DFT results

transition state of the gas-phase ligand exchange Ir(acac)(CO)2 + AlCl3 → IrCl(CO)2 + Al(acac)Cl2, singlet path, step 2 of 2; acac: acetylacetonate; ωB97X-D3(BJ); magnitude of the imaginary frequency 28 cm-1; total Hirshfeld charge on the first reactant's atoms 0.26 e
amorphous multicomponent oxide with In, Ga and Zn cations in a mole ratio of 1:1:2, In atom (with a share of the trapped electrons; neighbours O at 2.14, 2.17, 2.34 and 2.45 Å; nearest metal Zn at 2.62 Å; 1.8 Å from the defect) at an O vacancy (charge 0; the missing O was bonded to 2 In and 2 Zn; nearest metals Zn at 1.7 Å, In at 1.8 Å, In at 2.5 Å, Zn at 2.6 Å and Zn at 3.5 Å); HSE06 on r2SCAN geometries (remark: such values missed their lab check, which had only other elements; a learned potential made the glass); quadrupole coupling C_Q of ¹¹⁵In -370 MHz; field-gradient asymmetry η 0.72
second intermediate in the aqueous cleavage of the Si-Si bond of SiH2(OH)-Si(SiH3)(GeH3)2 (a cluster model of SiGe) by HF2⁻, 3 further explicit waters, etchant at 1 mol/L, associative path; at this point: with the bond broken and a new group on the center; B3LYP-D4/C-PCM; Si-Si distance (bond to the leaving group) 4.783 Å; Si-F distance (new bond) 1.631 Å; angle between the new bond and the bond to the leaving group 143 degrees
individual Ti atom on a free-standing 1H-MoSe₂ membrane with a single-atom Mo vacancy; rev-vdW-DF2 on r2SCAN+rVV10 geometries (remark: the same calculation in r2SCAN+rVV10 missed its lab check); binding energy (at its deepest site, against the free atom, positive if bound) 11.47 eV; energy relative to an adatom on the pristine sheet (at its deepest site) -9.30 eV